r²SCAN+rVV10 run on Hf2NbN3 in P-3m1 finished: density of states within about 0.2 eV of the Fermi level = 0.301 states/eV per atom
AM05 run on TiTaN2 in P4/mmm, (001)-plane biaxial strain: +1% finished: density of states within about 0.2 eV of the Fermi level = 0.445 states/eV per atom, mean in-plane stress, positive in tension = 7.411 GPa
rSCAN run on BaSrHf2O6 in Fm-3m (remark: doubtful: it includes the strain energy of another functional's geometry) finished: energy of formation = -3.72 eV per atom
PBE run on GaCu2InO4 in P2/m finished: bulk modulus = 132 GPa